With r²SCAN, we obtain for TaN [P-6m2] (WC-type structure, in biaxial tension in (11-20), equal strains in the plane, free along its normal) a length of the most stretched Ta–N bond at 10% biaxial strain of 2.530 Å, a length of the most stretched Ta–N bond at 12% biaxial strain of 2.630 Å, a length of the most stretched Ta–N bond at 14% biaxial strain of 2.745 Å and a length of the most stretched Ta–N bond at 16% biaxial strain of 3.236 Å.